DFT results

## a free-standing (-101) film of 3 cation layers cut from monoclinic (P21/c) HfO2, bare
one-shot HSE06 on r2SCAN+rVV10 orbitals and geometries results
remark: not checked against measurements; the film left that phase as it relaxed, and what it became depends on the search
surface excess energy per unit area relative to the parent crystal, averaged over both sides: 1.289 J/m²
total energy relative to the bulk m-phase (P21/c): 930.1 meV per cation

## slab model of the antipolar orthorhombic Pbca ZrO$_2$ (010) surface (free-standing, 2 cation layers), indexed on a 10.1 × 5.3 × 5.1 Å cell, bare
HSE06 on r2SCAN+rVV10 geometries results
remark: not checked against measurements; the film left that phase as it relaxed, and what it became depends on the search
surface excess energy per unit area relative to the parent crystal, averaged over both sides: 1.135 J/m²
total energy relative to the bulk m-phase (P21/c): 962.2 meV per cation
magnitude of the vacuum-level step across the film: 0.00 eV